Computed values

## methylated amorphous SiO₂ as a model for SiOCH, with 2.8 Si–CH₃ nm⁻² and 1.4 OH nm⁻², reaction O-H* + Hf(NMe2)4 → O-Hf(NMe2)3* + HNMe2 (Hf(NMe2)4 = tetrakis(dimethylamido)hafnium) at a full inhibitor layer of butylphosphonic acid (bound by BuPO3H2 + OH* → PC4H10O3* + H2O; 0.7 per nm²), 1.45 nm² periodic slab, gas held at 10 Pa
transition-state theory on HSE06-D3(BJ)//r2SCAN+rVV10 results
remark: not checked against measurements; from a constrained structure, not a true saddle; one patch of a glass that a learned potential made; the slab may have a lower form; the top may be a constrained point on the way into the layer; with estimated vibrations
log10[k(250 °C)/s⁻¹] for the adsorbed precursor state reacting: 5.1

## HCl adsorbate on the Co/Si-terminated CoSi(100) facet
optB88-vdW//rev-vdW-DF2 results
remark: the same calculation in rev-vdW-DF2 missed its lab check
adsorption energy (negative values indicate binding): -0.47 eV

## gas-phase reaction Pt(MeCp)(CH3)3 → Pt(MeCp)(CH3) + C2H6
transition-state theory on ωB97M-V//PBE0-D3(BJ) with Lindemann falloff results
remark: this method missed its lab check on main-group rates
log10 of the first-order rate constant in s⁻¹ at 300 °C under 100 Pa of N₂: -4.7

## HCHO on Si(111) whose top Si atoms each carry one H, non-dissociative adsorption, θ = 0.87 nm⁻²
ωB97M-V//r2SCAN+rVV10 results
remark: not checked against measurements
E_ads (negative for stable adsorption): -0.16 eV

## gaseous StBu⁻, singlet, anion of: tert-butanethiyl radical
ωB97X-D3(BJ) results
net Hirshfeld charge on each CH₃ fragment: -0.09 e
charge from Hirshfeld population analysis on the C atom with no H attached: -0.11 e
S partial atomic charge (Hirshfeld): -0.62 e

## uncovered Ir(111) surface, etch step CHF3(g) → CHF2 (on 1 Ir) + F (on 1 Ir) (CHF3 breaking its C-F bond), lateral cell area of 1.02 nm²
r2SCAN+rVV10 results
remark: a structure isn't fully relaxed
ZPE correction to the activation energy from the adsorbed state: -0.10 eV
ZPE correction to E_TS (referenced to separated reactants): -0.09 eV

## free-standing (001) slab of monoclinic (P21/c) ZrO₂ with 5 cation layers, no adsorbates
one-shot HSE06 on r2SCAN+rVV10 orbitals and geometries results
remark: not checked against measurements; the k-mesh can miss a band edge
depth of the bulk conduction band minimum below the mean vacuum level of the two faces: 3.04 eV

## 4H-SiC, point defect Znᵢ, 4H phase, defects with charge +2, ignoring phonon scattering by free carriers, mean over crystal directions
PBEsol (partly with r2SCAN force constants) + T-matrix and Boltzmann transport results
remark: the same calculation in r2SCAN missed its lab check on dopants that give free carriers; the defect's scattering is probably a little low
critical defect concentration for a 10% drop in κ_L at 300 K: 2e+18 cm^-3
critical defect concentration for a 50% drop in κ_L at 300 K: 4.5e+19 cm^-3

## Cr + Re system (two neutral atoms in free space), lowest electronic state found, relative to the separated-atom limit
scalar-relativistic MP2 results
remark: not checked against measurements; lacks spin-orbit coupling, which matters here
interaction potential at an internuclear distance of 1.1 Å: 67.23 eV
interaction potential at an internuclear distance of 1.8 Å: 0.918 eV
interaction potential at an internuclear distance of 2 Å: 0.018 eV

## (411) twin boundary in θ-CuAl2
GGA-PBEsol results
remark: not checked against measurements
interfacial energy of the grain boundary: 0.465 J/m2

## amorphous In-Ga-Zn oxide (In:Ga:Zn = 2:1:2), Zn atom (bonded to 5 O; 3.98 Å from the defect) at an O vacancy (charge 0; the missing O was bonded to 2 In and 2 Zn; nearest metals Zn at 1.8 Å, In at 1.9 Å, Zn at 2.2 Å, In at 2.5 Å and In at 2.9 Å)
HSE06 on r2SCAN geometries results
remark: such values missed their lab check; a learned potential made the glass; it may ionize in a larger cell
⁶⁷Zn quadrupolar coupling constant C_Q: 11.4 MHz

## a free-standing (-111) film of 6 cation layers cut from monoclinic (P21/c) HfO2, bare, doped with 1 Mg for Hf and 1 O vacancy per 44 Å² cell, dopants in the second cation layer
r2SCAN+rVV10 results
remark: not checked against measurements; the k-mesh can miss a band edge
ionization energy of the surface near the dopants: 7.02 eV
ionisation energy of the far face: 6.85 eV
electron affinity χ on the dopant side: 3.28 eV
electron affinity (E_vac − E_C), far face: 3.11 eV
computed band gap (counting any surface states): 3.74 eV

## Nb(SiH₃)F₃⁺ + F + 2e⁻ channel in electron ionization of gaseous Nb(SiH₃)F₄
PBE0-D3(BJ)//ωB97X-D3(BJ) results
remark: not checked against measurements; a ground state's spin is unsure
thermochemical onset at 0 K: 12.96 eV

## monoclinic (P21/c) Hf0.5Zr0.5O2 with V on 12.5% of the cation sites and compensating vacancies on 3.12% of the cation sites, stress-free, one quasi-random Zr14Hf13V4O64 cell
r2SCAN+rVV10 results
mean Born charge of vanadium: 5.11 e
mean Born charge of hafnium: 5.25 e
mean Born charge of zirconium: 5.38 e
mean Born charge of oxygen: -2.56 e

## H interstitial in low-density amorphous InGaZnO₄ (5.53 g/cm³)
r²SCAN results
remark: a learned potential made the glass; probably too shallow; leaves out levels buried in the valence band
standard deviation among sites of the filled Kohn-Sham level of hydrogen, charge state -1: 0.21 eV

## AlBrI₃(ads) → AlI₃(ads) + Br(ads) on Al₃Sc(111) with mixed Al/Sc termination
rev-vdW-DF2 results
remark: this method puts whole depositions too far uphill
ΔE_rxn (species adsorbed separately): -0.89 eV